Computed values

* tetragonal Zr2PdCu (P4/mmm), uniaxial strain ε = -1% along [110]: PBEsol+DMFT maximum dynamically screened moment of a d shell in the paramagnetic state 0.023 μ_B, largest unscreened (instantaneous) d-shell local moment 0.816 μ_B, quasiparticle mass enhancement 1.005
* cubic Pt7Pd (Fm-3m): PBEsol+DMFT maximum dynamically screened moment of a d shell in the paramagnetic state 0.101 μ_B, largest unscreened (instantaneous) d-shell local moment 0.760 μ_B, quasiparticle mass enhancement 1.019
* tetragonal MnCo2Ga3 (P4/mmm): PBEsol+DMFT maximum dynamically screened moment of a d shell in the paramagnetic state 2.366 μ_B, largest unscreened (instantaneous) d-shell local moment 2.852 μ_B
* tetragonal Mg3NbIr4 (P4/mmm): PBEsol+DMFT maximum dynamically screened moment of a d shell in the paramagnetic state 0.046 μ_B, largest unscreened (instantaneous) d-shell local moment 1.672 μ_B, quasiparticle mass enhancement 1.015
* hexagonal Zr2NiSi3 (P63/mmc): PBEsol+DMFT maximum dynamically screened moment of a d shell in the paramagnetic state 0.010 μ_B, largest unscreened (instantaneous) d-shell local moment 0.995 μ_B, quasiparticle mass enhancement 1.035
* cubic Ta3VMn4Co8 (Pm-3m): PBEsol+DMFT maximum dynamically screened moment of a d shell in the paramagnetic state 3.408 μ_B, largest unscreened (instantaneous) d-shell local moment 3.593 μ_B
* hexagonal Nb2CrFe3 (P63/mmc), +2.4% axial strain along [0001] at fixed cross-section: PBEsol+DMFT maximum dynamically screened moment of a d shell in the paramagnetic state 0.535 μ_B, largest unscreened (instantaneous) d-shell local moment 2.051 μ_B, quasiparticle mass enhancement 1.534
* rhombohedral MnZr3O8 (R-3m), in the MnRh3O8 lattice: PBEsol+DMFT maximum dynamically screened moment of a d shell in the paramagnetic state 2.937 μ_B, largest unscreened (instantaneous) d-shell local moment 3.144 μ_B
* monoclinic Pd3Pt3Ge8 (Pm), Pm-type order, 75% pairs of dissimilar atoms: PBEsol+DMFT maximum dynamically screened moment of a d shell in the paramagnetic state 0.022 μ_B, largest unscreened (instantaneous) d-shell local moment 0.781 μ_B, quasiparticle mass enhancement 1.007
* monoclinic Mn5Co3B8 (Cm): PBEsol+DMFT maximum dynamically screened moment of a d shell in the paramagnetic state 1.569 μ_B, largest unscreened (instantaneous) d-shell local moment 2.338 μ_B
* CoPd3Ni (Cm): PBEsol+DMFT maximum dynamically screened moment of a d shell in the paramagnetic state 1.872 μ_B, largest unscreened (instantaneous) d-shell local moment 1.987 μ_B
* tetragonal La3Cu2O7 (I4/mmm): PBEsol+DMFT maximum dynamically screened moment of a d shell in the paramagnetic state 0.199 μ_B, largest unscreened (instantaneous) d-shell local moment 0.933 μ_B, quasiparticle mass enhancement 1.715
* tetragonal ZrNi4Zn2Ge (P4/mmm): PBEsol+DMFT maximum dynamically screened moment of a d shell in the paramagnetic state 0.049 μ_B, largest unscreened (instantaneous) d-shell local moment 0.975 μ_B, quasiparticle mass enhancement 1.190
* Zr2TiVS8 (P-3m1), at 4 GPa: PBEsol+DMFT maximum dynamically screened moment of a d shell in the paramagnetic state 0.888 μ_B, largest unscreened (instantaneous) d-shell local moment 1.910 μ_B, quasiparticle mass enhancement 1.797
* tetragonal Mo4N3 (I4/mmm): PBEsol+DMFT maximum dynamically screened moment of a d shell in the paramagnetic state 0.215 μ_B, largest unscreened (instantaneous) d-shell local moment 1.732 μ_B, quasiparticle mass enhancement 1.198
* tetragonal Sr2RuMnO6 (P4/mcc): PBEsol+DMFT maximum dynamically screened moment of a d shell in the paramagnetic state 2.938 μ_B, largest unscreened (instantaneous) d-shell local moment 3.141 μ_B